HfSi4Ti5 (space group P4/m, #83) by MS2 (remark: doubtful: it includes the strain energy of another functional's geometry) -> E_mix (ref. Hf3Si2 and Ti3Si2, both P4/mbm) 18.05 meV atom⁻¹